First-principles data

HSE06 predicts that Cd7S4Se3 in R3m has a calculated energy band gap of 1.61 eV.
GW (G₀W₀@r2SCAN) gives NaLiAg2HfS4 in P-42m (-1% biaxial strain in the (001) plane) a calculated energy band gap of 3.01 eV.